DFT results

Mn6SiGeC2 (I-42m), +3% biaxial strain in the (001) plane, other dimensions held / PBEsol+DMFT / largest lasting moment of a d shell in the paramagnet 2.462 μB / largest instantaneous moment of a d shell 2.955 μB
monoclinic MoTe8Ti2Zr (P2/m) / PBEsol+DMFT / largest lasting moment of a d shell in the paramagnet 1.190 μB / largest instantaneous moment of a d shell 2.174 μB / mass enhancement of the quasiparticles 1.674
orthorhombic Co2MnZn3 (Cmmm) / PBEsol+DMFT / largest lasting moment of a d shell in the paramagnet 3.121 μB / largest instantaneous moment of a d shell 3.325 μB
tetragonal AgAl3CoIr (I4/mmm) / PBEsol+DMFT / largest lasting moment of a d shell in the paramagnet 0.270 μB / largest instantaneous moment of a d shell 1.343 μB / mass enhancement of the quasiparticles 1.304
tetragonal Co2Ga3Mn (P4/mmm), at 12 GPa / PBEsol+DMFT / largest lasting moment of a d shell in the paramagnet 2.039 μB / largest instantaneous moment of a d shell 2.635 μB
hexagonal Fe3Pb (P6_3/mmc) / PBEsol+DMFT / largest lasting moment of a d shell in the paramagnet 2.106 μB / largest instantaneous moment of a d shell 2.501 μB
trigonal N2NbTa (P-3m1), under biaxial strain of -0.75% in the (11-20) plane / PBEsol+DMFT / largest lasting moment of a d shell in the paramagnet 0.058 μB / largest instantaneous moment of a d shell 1.599 μB / mass enhancement of the quasiparticles 1.061
PdAgCuS4 (Imma), at 3 GPa / PBEsol+DMFT / largest lasting moment of a d shell in the paramagnet 0.044 μB / largest instantaneous moment of a d shell 0.995 μB / mass enhancement of the quasiparticles 1.022
ScTiRu (P-62m) / PBEsol+DMFT / largest lasting moment of a d shell in the paramagnet 0.205 μB / largest instantaneous moment of a d shell 1.625 μB / mass enhancement of the quasiparticles 1.118
tetragonal As4Cd2InV (I-4), +1.5% (001) biaxial strain, out-of-plane dimension fixed / PBEsol+DMFT / largest lasting moment of a d shell in the paramagnet 0.095 μB / largest instantaneous moment of a d shell 1.822 μB / mass enhancement of the quasiparticles 1.113
triclinic C8CrTa4WZr2 (P-1), under biaxial strain of +1.5% in the (001) plane / PBEsol+DMFT / largest lasting moment of a d shell in the paramagnet 1.847 μB / largest instantaneous moment of a d shell 2.539 μB
orthorhombic Ge4HfMn3Nb (Fmm2) / PBEsol+DMFT / largest lasting moment of a d shell in the paramagnet 1.757 μB / largest instantaneous moment of a d shell 2.517 μB
trigonal S2TiV (P-31m) / PBEsol+DMFT / largest lasting moment of a d shell in the paramagnet 0.679 μB / largest instantaneous moment of a d shell 2.033 μB / mass enhancement of the quasiparticles 1.509
Ir5Co7 (P3m1) / PBEsol+DMFT (remark: not the ground state) / largest lasting moment of a d shell in the paramagnet 0.879 μB / largest instantaneous moment of a d shell 1.649 μB / mass enhancement of the quasiparticles 2.018
tetragonal BMn2 (I4/mcm) / PBEsol+DMFT / largest lasting moment of a d shell in the paramagnet 0.370 μB / largest instantaneous moment of a d shell 1.981 μB / mass enhancement of the quasiparticles 1.469
rhombohedral AuBi4Pd2 (R-3m) / PBEsol+DMFT / largest lasting moment of a d shell in the paramagnet 0.007 μB / largest instantaneous moment of a d shell 0.690 μB / mass enhancement of the quasiparticles 1.007